- α-quartz SiO2(0001) with 9.7 geminal silanols per nm² after 9.7 OH per nm² were exchanged for F, one impact of a neutral 50 eV Ar atom, vertical incidence, aimed 0.1 Å from the highest Si, line passing 0.91 Å from an F at z = +1.3 Å and 0.10 Å from an Si at z = 0 (z up from the top), slab 0 K, depth below the host's top atom, negative above: r2SCAN molecular dynamics (remark: one trajectory, not a mean) kinetic energy of the substrate at t = 307.5 fs 13.27 eV, kinetic energy of the substrate at t = 347.8 fs 11.90 eV